- Hf3InB (space group Pm-3m): r2SCAN meta-GGA (remark: doubtful: two programs disagree under PBEsol) EPC constant λ 0.415
- Pt2NiGe (space group Fmmm): DFT (PBEsol) (remark: doubtful) EPC constant λ 0.090, average distance an electron travels between collisions at 300 K 13.72 nm
- Sc2TiN2 (space group Immm), on the lattice of Sc2ZrN2: DFT (PBEsol) EPC constant λ 0.473, average distance an electron travels between collisions at 300 K 3.414 nm
- Ag3Al (space group Pm-3m), at the lattice parameters of Ag3In: r2SCAN meta-GGA EPC constant λ 0.633, average distance an electron travels between collisions at 300 K 9.050 nm
- SrAu4Ag (space group F-43m): r2SCAN meta-GGA EPC constant λ 0.427, average distance an electron travels between collisions at 300 K 8.640 nm
- PtCu (space group Cmcm): r2SCAN meta-GGA EPC constant λ 0.289, average distance an electron travels between collisions at 300 K 10.48 nm
- IrRuCuAl (space group F-43m): r2SCAN meta-GGA EPC constant λ 0.459, average distance an electron travels between collisions at 300 K 3.723 nm
- ZnAl3 (space group Cmmm): r2SCAN meta-GGA EPC constant λ 0.441, average distance an electron travels between collisions at 300 K 17.61 nm
- L12 Ni3Sn (space group Pm-3m): r2SCAN meta-GGA (remark: doubtful) EPC constant λ 0.101, average distance an electron travels between collisions at 300 K 16.17 nm
- Cd3Cu (space group Pmm2), at the lattice parameters of Ag3Cu: r2SCAN meta-GGA EPC constant λ 0.220, average distance an electron travels between collisions at 300 K 28.50 nm
- TiVNb2N2 (space group Imm2), on the lattice of TiVMo2N2: r2SCAN meta-GGA EPC constant λ 0.704, average distance an electron travels between collisions at 300 K 2.648 nm
- Ta3Ni (space group Pm-3n): r2SCAN meta-GGA EPC constant λ 0.778, average distance an electron travels between collisions at 300 K 2.694 nm
- Ta2V4CN2 (space group C2), at the lattice parameters of Ta2Nb4CN2: DFT (PBEsol) EPC constant λ 0.490, average distance an electron travels between collisions at 300 K 2.627 nm
- LaLi4In (space group Cmmm): r2SCAN meta-GGA EPC constant λ 0.482, average distance an electron travels between collisions at 300 K 4.144 nm
- VW2MoSi8 (space group Cmmm): r2SCAN meta-GGA EPC constant λ 0.196, average distance an electron travels between collisions at 300 K 11.32 nm
- TiNbCN (space group Pmm2): DFT (PBEsol) (remark: doubtful) EPC constant λ 1.146, average distance an electron travels between collisions at 300 K 1.494 nm